Simulation summary

| compound | case | functional | effective coordination number of O | average length of bonds to O [angstrom] |
|---|---|---|---|---|
| antipolar Pbca-ZrO₂ with 6.25% of the host cations replaced by strontium and 6.25% by molybdenum | fully relaxed, single Zr₂₈Sr₂Mo₂O₆₄ SQS | r2SCAN+rVV10 | 3.2 | 2.130 |
| (Sr, Nb)-codoped t-ZrO₂ (P42/nmc) with dopants on 3.12% and 6.25% of cation sites, respectively | fully relaxed, single Zr₂₉Nb₂SrO₆₄ SQS | r2SCAN+rVV10 | 3.2 | 2.144 |
| antipolar orthorhombic Pbca Hf₀.₅Zr₀.₅O₂ with a barium cation fraction of 3.12% and a compensating oxygen-vacancy concentration of 1.56% of O sites | epitaxially strained to the (001) plane of the polar phase at -1% biaxial strain, in its own lowest-energy orientation, single Zr₁₆Hf₁₅BaO₆₃ SQS | r2SCAN+rVV10 | 3.3 | 2.131 |
| cation-codoped polar orthorhombic HfO₂ containing Sc (9.38% of cation sites) and V (9.38% of cation sites) | fully relaxed, single Hf₂₆Sc₃V₃O₆₄ SQS | r2SCAN+rVV10 | 3.1 | 2.076 |
| cation-codoped polar orthorhombic HfO₂ containing La (6.25% of cation sites) and Nb (6.25% of cation sites) | epitaxially strained to the (001) plane of the polar phase at +2% biaxial strain, in its own lowest-energy orientation, single Hf₂₈La₂Nb₂O₆₄ SQS | r2SCAN+rVV10 | 3.2 | 2.135 |
| antipolar Pbca-HfO₂ with 3.12% of the host cations replaced by calcium and 6.25% by tantalum | fully relaxed, single Hf₂₉Ta₂CaO₆₄ SQS | r2SCAN+rVV10 | 3.4 | 2.126 |
| antipolar Pbca-HfO₂ with 6.25% of the host cations replaced by lanthanum and 6.25% by tantalum | epitaxially strained to the (001) plane of the polar phase at 0% biaxial strain, in its own lowest-energy orientation, single Hf₂₈La₂Ta₂O₆₄ SQS | r2SCAN+rVV10 | 3.3 | 2.133 |
| non-polar orthorhombic HfO₂ (space group Pbcn) co-doped with 6.25 cat.% Mg and 6.25 cat.% Mo | fully relaxed, single Hf₂₈Mg₂Mo₂O₆₄ SQS | r2SCAN+rVV10 | 2.8 | 2.055 |
| antipolar Pbca-ZrO₂ with 6.25% of the host cations replaced by silicon and 6.25% by tin | fully relaxed, single Zr₂₈Si₂Sn₂O₆₄ SQS | r2SCAN+rVV10 | 3.2 | 2.096 |
| (Na, Y)-codoped ZnO in the rocksalt structure (8.33% and 8.33% of cation sites, respectively) | fully relaxed, single Zn₄₀Na₄Y₄O₄₈ SQS | r2SCAN+rVV10 | 5.7 | 2.152 |
| antipolar Pbca-ZrO₂ with 12.5% of the host cations replaced by aluminum and 6.25% by molybdenum | fully relaxed, single Zr₂₆Al₄Mo₂O₆₄ SQS | r2SCAN+rVV10 | 3.2 | 2.091 |
| O-deficient, Ba-doped monoclinic Hf₀.₅Zr₀.₅O₂ (P21/c), 6.25% of cation sites holding Ba and 3.12% of O sites empty for charge neutrality | epitaxially strained to the (001) plane of the polar phase at 0% biaxial strain, in its own lowest-energy orientation, single Hf₁₅Zr₁₅Ba₂O₆₂ SQS | r2SCAN+rVV10 | 3.3 | 2.131 |